First-principles data

When Cu3AgAu4 (space group Pmma) is calculated with r2SCAN meta-GGA, the ħω_p is 7.50 eV, the rms electron group velocity at EF is 10.9 ×10⁵ m/s, the figure of merit ρ0λ is 9.93 ×10⁻¹⁶ Ω m², the smallest principal plasma frequency is 7.41 eV, the Drude plasma energy (maximum over directions) is 7.61 eV and the ρ0λ along the best axis is 9.43 ×10⁻¹⁶ Ω m².
When FrYbS2 (space group #166) is calculated with r²SCAN+rVV10, the ħω_p is 0.53 eV, the rms electron group velocity at EF is 0.98 ×10⁵ m/s, the figure of merit ρ0λ is 226 ×10⁻¹⁶ Ω m², the smallest principal plasma frequency is 0.16 eV, the Drude plasma energy (maximum over directions) is 0.64 eV and the ρ0λ along the best axis is 160 ×10⁻¹⁶ Ω m².
When La2RuIr3 (space group #194) is calculated with r2SCAN meta-GGA, the ħω_p is 3.28 eV, the rms electron group velocity at EF is 3.87 ×10⁵ m/s, the figure of merit ρ0λ is 18.2 ×10⁻¹⁶ Ω m², the smallest principal plasma frequency is 2.42 eV, the Drude plasma energy (maximum over directions) is 4.54 eV and the ρ0λ along the best axis is 9.82 ×10⁻¹⁶ Ω m².
When Ag5AuTe6 (space group C2/m) is calculated with r²SCAN+rVV10, the ħω_p is 5.15 eV, the rms electron group velocity at EF is 7.31 ×10⁵ m/s, the figure of merit ρ0λ is 14.3 ×10⁻¹⁶ Ω m², the smallest principal plasma frequency is 4.11 eV, the Drude plasma energy (maximum over directions) is 5.80 eV and the ρ0λ along the best axis is 11.8 ×10⁻¹⁶ Ω m².
We ran r2SCAN meta-GGA on Sc3Pd (space group #62) and found that its ħω_p is 1.94 eV, its rms electron group velocity at EF is 1.62 ×10⁵ m/s, its figure of merit ρ0λ is 23.3 ×10⁻¹⁶ Ω m², its smallest principal plasma frequency is 1.80 eV, its Drude plasma energy (maximum over directions) is 2.08 eV and its ρ0λ along the best axis is 18.9 ×10⁻¹⁶ Ω m².
We ran r2SCAN meta-GGA on Rh4IrZn (space group #47) and found that its ħω_p is 5.52 eV, its rms electron group velocity at EF is 3.64 ×10⁵ m/s, its figure of merit ρ0λ is 6.51 ×10⁻¹⁶ Ω m², its smallest principal plasma frequency is 4.77 eV, its Drude plasma energy (maximum over directions) is 6.59 eV and its ρ0λ along the best axis is 4.90 ×10⁻¹⁶ Ω m².
When Zr3Ir5 (space group #65) is calculated with r2SCAN meta-GGA, the ħω_p is 3.95 eV, the rms electron group velocity at EF is 4.82 ×10⁵ m/s, the figure of merit ρ0λ is 16.2 ×10⁻¹⁶ Ω m², the smallest principal plasma frequency is 3.79 eV, the Drude plasma energy (maximum over directions) is 4.24 eV and the ρ0λ along the best axis is 14.0 ×10⁻¹⁶ Ω m².
When YRuRh2B (space group #123) is calculated with r2SCAN meta-GGA, the ħω_p is 4.24 eV, the rms electron group velocity at EF is 4.37 ×10⁵ m/s, the figure of merit ρ0λ is 12.7 ×10⁻¹⁶ Ω m², the smallest principal plasma frequency is 3.91 eV, the Drude plasma energy (maximum over directions) is 4.84 eV and the ρ0λ along the best axis is 10.0 ×10⁻¹⁶ Ω m².
When FeCo5In4 (space group #123) is calculated with r2SCAN meta-GGA, the ħω_p is 4.02 eV, the rms electron group velocity at EF is 4.59 ×10⁵ m/s, the figure of merit ρ0λ is 14.6 ×10⁻¹⁶ Ω m², the smallest principal plasma frequency is 2.87 eV, the Drude plasma energy (maximum over directions) is 4.48 eV and the ρ0λ along the best axis is 11.8 ×10⁻¹⁶ Ω m².
When LaZn4Ge3 (space group #123) is calculated with r2SCAN meta-GGA, the ħω_p is 4.16 eV, the rms electron group velocity at EF is 7.58 ×10⁵ m/s, the figure of merit ρ0λ is 23.2 ×10⁻¹⁶ Ω m², the smallest principal plasma frequency is 2.42 eV, the Drude plasma energy (maximum over directions) is 4.80 eV and the ρ0λ along the best axis is 18.2 ×10⁻¹⁶ Ω m².
We ran r²SCAN+rVV10 on Y5CTe4 (space group #79) and found that its ħω_p is 3.30 eV, its rms electron group velocity at EF is 4.19 ×10⁵ m/s, its figure of merit ρ0λ is 20.3 ×10⁻¹⁶ Ω m², its smallest principal plasma frequency is 2.98 eV, its Drude plasma energy (maximum over directions) is 3.87 eV and its ρ0λ along the best axis is 17.2 ×10⁻¹⁶ Ω m².
When Pd2Pt4In2B (space group #139) is calculated with r2SCAN meta-GGA, the ħω_p is 3.98 eV, the rms electron group velocity at EF is 5.58 ×10⁵ m/s, the figure of merit ρ0λ is 18.4 ×10⁻¹⁶ Ω m², the smallest principal plasma frequency is 3.64 eV, the Drude plasma energy (maximum over directions) is 4.59 eV and the ρ0λ along the best axis is 13.6 ×10⁻¹⁶ Ω m².
We ran r2SCAN meta-GGA on Li2Pt3Sb2 (space group #160) and found that its ħω_p is 4.75 eV, its rms electron group velocity at EF is 5.85 ×10⁵ m/s, its figure of merit ρ0λ is 14.3 ×10⁻¹⁶ Ω m², its smallest principal plasma frequency is 4.24 eV, its Drude plasma energy (maximum over directions) is 4.99 eV and its ρ0λ along the best axis is 13.6 ×10⁻¹⁶ Ω m².
When LaY2AlC (space group P4/mmm) is calculated with r2SCAN meta-GGA, the ħω_p is 1.07 eV, the rms electron group velocity at EF is 2.03 ×10⁵ m/s, the figure of merit ρ0λ is 96.7 ×10⁻¹⁶ Ω m², the smallest principal plasma frequency is 1.01 eV, the Drude plasma energy (maximum over directions) is 1.18 eV and the ρ0λ along the best axis is 80.2 ×10⁻¹⁶ Ω m².
When La12Ga5Al (space group Immm) is calculated with r2SCAN meta-GGA, the ħω_p is 1.40 eV, the rms electron group velocity at EF is 1.68 ×10⁵ m/s, the figure of merit ρ0λ is 46.9 ×10⁻¹⁶ Ω m², the smallest principal plasma frequency is 1.31 eV, the Drude plasma energy (maximum over directions) is 1.51 eV and the ρ0λ along the best axis is 41.3 ×10⁻¹⁶ Ω m².
We ran r2SCAN meta-GGA on Mn6GaAl (space group P4/mmm) and found that its ħω_p is 3.16 eV, its rms electron group velocity at EF is 2.89 ×10⁵ m/s, its figure of merit ρ0λ is 14.9 ×10⁻¹⁶ Ω m², its smallest principal plasma frequency is 1.61 eV, its Drude plasma energy (maximum over directions) is 3.71 eV and its ρ0λ along the best axis is 11.2 ×10⁻¹⁶ Ω m².